With DFT-r2SCAN, we obtain for polar orthorhombic (Pca21) HfO2 with Ti on 6.25% of the cation sites ((001) film at +1% biaxial strain, one quasi-random Hf30Ti2O64 cell, uniform polarization reversal through the tetragonal structure) (remark: not checked against measurements; the tetragonal structure is no minimum here, so the path may pass by others) an energy of the reversed state relative to the start, with the dopants left in place of 2.5 meV per formula unit and a spontaneous polarization (half the charge switched along c) of 46.1 μC/cm².

With DFT-PBEsol, we obtain for Hf0.5Zr0.5O2 (polar orthorhombic, No. 29) doped with Sr and Nb on 6.25% and 12.5% of the cation sites respectively (zero stress, single Hf13Zr13Nb4Sr2O64 SQS, homogeneous polarization switching via the tetragonal phase) (remark: not checked against measurements) an energy of the reversed state relative to the start, with the dopants left in place of -17.9 meV per formula unit and a spontaneous polarization (half the charge switched along c) of 51.2 μC/cm².

With r2SCAN+rVV10, we obtain for polar orthorhombic (Pca21) ZrO2 with Ti on 12.5% of the cation sites ((001) film at +2% biaxial strain, one quasi-random Zr28Ti4O64 cell, uniform polarization reversal with the polar and spacer layers swapping roles) (remark: not checked against measurements) an energy of the reversed state relative to the start, with the dopants left in place of -4.1 meV per formula unit and a spontaneous polarization (half the charge switched along c) of 33.9 μC/cm².

Calculations on ZrO2 (polar orthorhombic, No. 29) doped with Sc and Mo on 12.5% and 6.25% of the cation sites respectively (no applied stress, Zr26Sc4Mo2O64 quasirandom supercell (one configuration), homogeneous reversal via polar-spacer layer interchange) with DFT (LDA) (remark: not checked against measurements) yield an energy of the reversed state relative to the start, with the dopants left in place of 0.1 meV per formula unit and a spontaneous polarization (half the charge switched along c) of 54.0 μC/cm².